## monoclinic (P21/c) HfO2 with Al on 3.12% of cation sites and F on 1.56% of anion sites, relaxed lattice parameters and positions (zero stress), one Hf31AlO63F SQS, no configurational averaging
HSE06 hybrid DFT results
remark: not checked against measurements
average high-frequency dielectric constant ε∞: 4.21

## am-InGaZnO4, O atom (bonded to 2 Ga and 2 Zn; to 1 Ga and 2 Zn without the defect; 3.22 Å from the defect) at an O vacancy (charge +2; the missing O was bonded to 3 In and 1 Ga; nearest metals Ga at 2.1 Å, In at 2.3 Å, In at 2.4 Å, In at 2.5 Å and Zn at 3.1 Å)
HSE06 on r²SCAN geometries results
remark: such values missed their lab check; a learned potential made the glass; includes a lasting rearrangement of the glass
¹⁷O C_Q: 3.32 MHz

## HCl attack on the germanium model cluster Ge(GeH3)(OH)2-GeH3 with Ge–Ge bond rupture in aqueous solution, explicit solvation by 3 extra waters, 1 molar etchant in preassociated form, direct channel, not via an adduct
LC-ωPBE-D3(BJ)/SMD//B3LYP-D4 results
remark: this method missed its lab check; in ωB97M-V/SMD it lies below a neighboring minimum, so is no barrier from that side
ΔG‡ of TS2 (2 H transfers) measured from the separated reactants at 25 °C: 128.5 kJ mol⁻¹

## gas-phase dissociative electron attachment e⁻ + SnMe2Cl2 → SnMeCl2 + CH3⁻
PBE0-D3(BJ)//ωB97X-D3(BJ) results
remark: not checked against measurements
Eth (thermochemical, 0 K): 2.88 eV

## a 6-atom Sb cluster on bare GaN(10-10), unreacted with the surface
rev-vdW-DF2 results
remark: the same calculation in r2SCAN+rVV10 missed its lab check; a larger cell may hold a lower, longer shape; the flat form isn't level
energy of the heaped or upright form less the flat-lying form: -0.58 eV

## the reaction Al(N(CH3)2)(C2H5)* → Al(C2H5)* + N(CH3)2* on Al-terminated Al3Ti(110)
rev-vdW-DF2 results
transition-state Al–N bond length for the bond being broken: 3.07 angstrom
transition-state imaginary-mode wavenumber with immobile slab atoms, sign dropped: 117 1/cm
q_ads(TS), net Bader charge: -0.81 e
ZPE correction to Ea,fwd: -0.04 eV

## fcc Ir (space group Fm-3m), Co on Ir's site
r2SCAN meta-GGA results
local magnetic moment on the solute atom: 2.0 μ_B
defect-induced change in total magnetic moment: 2.8 μ_B

## B1 scandium monoselenide, r²SCAN geometry
r²SCAN with spin–orbit coupling + Boltzmann transport with a constant mean free path results
remark: the same calculation in r2SCAN missed its lab check; the lattice has imaginary phonons at 295 K in one or more functionals
ordinary RH at 295 K (low-field limit, negative if electron-like): -1.99 ×10⁻¹⁰ m³/C

## clean NiAl(110), F atom (bonded to Si; one of 2 alike) of intact adsorbed SiF2, θ = 1.08 nm⁻²
PBEsol ΔSCF on r²SCAN+rVV10 geometries results
remark: not checked against measurements
chemical shift of the fluorine 1s binding energy relative to fluorine bonded to silicon in SiF2 vapour, corrected by adding the work function of the adsorbate-free surface: -2.89 eV

## the aqueous cleavage of the Hf-O bond of HfF3-OSi(OH)3 (a cluster model of a silicate of Hf) by HF, 3 further explicit waters, etchant at 1 mol/L, a path on which the metal first binds the new group
PBE0-D3(BJ)/SMD//B3LYP-D4 results
remark: this method missed its lab check; the change with temperature is unreliable; the metal has fewer neighbors than in many solids, so may react far more easily than its film; the metal may hold too few waters; ωB97M-V's barriers on metals are below measured ones; forms with a further bridge, which can be much lower, were left out
log10(k_Eyring/s⁻¹) per bond at 80 °C with 1 mol/L etchant: 6.6

## gaseous Ge(SiH3)⁻, triplet, anion of: (silyl)germanium
PBE0-D3(BJ)//ωB97X-D3(BJ) results
remark: the singlet is spin-contaminated, so the true gap is probably about twice this
singlet–triplet splitting ΔEST (singlet minus triplet, no ZPE): 0.24 eV

## Ca-doped polar orthorhombic ZrO2 (Pca2₁) with Ca on 3.12% of cation sites and charge-compensating vacancies on 1.56% of O sites, (111)-oriented film at +3% epitaxial strain, biaxial, one Zr31CaO63 special quasirandom structure, uniform switching in which polar layers become spacers and vice versa
DFT (PBEsol) results
remark: the same calculation in r2SCAN+rVV10 missed its lab check; real films switch at far lower fields
homogeneous-switching coercive field from the path's steepest slope, forward: 5.4 MV/cm
backward-switching intrinsic Ec, from the steepest gradient of the energy–polarization path: 5.2 MV/cm

## Al3Sc (scandium trialuminide) (space group Pm-3m, cubic), O at a vacancy trap on the Al sublattice
PBEsol on rescaled r²SCAN geometries results
remark: not checked against measurements
log₁₀ cv for 50% O trapping at 100 °C (cv in vacancies per host atom): -7.1
log₁₀ cv for 50% O trapping at 400 °C (cv in vacancies per host atom): -4.2
log₁₀ cv for 50% O trapping at 800 °C (cv in vacancies per host atom): -2.9

## In2O3 (Ia-3) with Tl on 3.12% of the In sites (9.5×10²⁰ cm⁻³), periodic array of neutral dopants, site beside 6 O, at the undoped r2SCAN lattice, site symmetry 2, no spin-orbit coupling
LAK on r²SCAN geometries results
remark: not checked against measurements; another form is close in energy, and other methods may prefer it
CB group velocity divided by that of the pristine host, corrected for supercell folding and taken at the level one electron per impurity atom would reach: 0.98
fraction of spectral weight remaining in the unfolded conduction band at the one-electron-per-dopant filling level: 94 %
fraction of conduction-band weight on thallium at the level one electron per dopant would fill to: 7.0 %
host CB weight on the substitution site before doping (at EF for one electron per dopant): 1.7 %

## Sc-doped polar orthorhombic ZrO2 (Pca2₁) with Sc on 6.25% of cation sites and charge-compensating vacancies on 1.56% of O sites, biaxially strained (+2%) (001) film, single Zr30Sc2O63 SQS, coherent polarization reversal, O-crossing path through Pbcm (cation planes traversed)
r²SCAN+rVV10 results
average anion displacement during polarization switching, measured against the cations: 0.741 angstrom
effective charge of an anion over its travel: -2.07 e

## Zr(NEtMe)4 adsorbed on Ru(0001), with a full layer of H in fcc hollows, undissociated, 0.63 molecules/nm²
rev-vdW-DF2 results
remark: not checked against measurements
electronic adsorption energy ΔE_ads, exothermic negative: -1.00 eV